DFT results

rev-vdW-DF2 run on Nb/1H-TaS2 monolayer with one upper-face S monovacancy (one Nb atom, no substrate), adsorbed from above finished: Bader charge of Nb = 0.72 e, Hirshfeld moment of Nb = 0.00 μB, net spin moment = 0 μB, shortest Nb-S distance = 2.40 Å, shortest Nb-Ta distance = 2.67 Å
r2SCAN on r2SCAN+rVV10 geometries run on gaseous pentakis(dimethylamido)niobium (Nb(NMe2)5), Nb atom (bonded to 5 N), molecule in vacuo finished: Bader charge of Nb (ground state) = 2.43 e, Bader charge of Nb (with the core hole, counting its charge) = 2.15 e